First-principles data

- In5GaN4As2 (P1), Sn substituting for As (next to 1 Ga and 3 In), 1 in 4: DFT-HSE06 substitution energy 1.85 eV
- orthorhombic ruthenium diboride, magnesium incorporated on the ruthenium sublattice, 1/8 substitution: r2SCAN+D3(BJ) substitution energy 2.49 eV
- Cs5AuAs2 (R-3m), Cd substituting for Au, 1 in 4: DFT-HSE06 (remark: doubtful: it includes the strain energy of another functional's geometry) substitution energy 1.18 eV
- LaNiIn (P31m), cadmium incorporated on the indium sublattice, 1/9 substitution: DFT-HSE06 substitution energy 0.53 eV
- CaPd$_{2}$Au$_{4}$ (I4/mmm), gallium incorporated on the gold sublattice, 1/16 substitution: DFT-r2SCAN substitution energy -0.42 eV
- RhGa$_{4}$Al (I4/mcm), tin incorporated on the aluminum sublattice, 1/4 substitution: optB88-vdW (remark: doubtful: it includes the strain energy of another functional's geometry) substitution energy 1.12 eV
- Zr$_{3}$Sb$_{4}$ (I4/mmm), scandium incorporated on the zirconium sublattice (14-fold site), 1/15 substitution: DFT-PBEsol substitution energy -0.08 eV
- chalcopyrite-type zinc tin antimonide, silver incorporated on the tin sublattice, 1/8 substitution: r2SCAN+SOC (remark: doubtful: it includes the strain energy of another functional's geometry) substitution energy 1.32 eV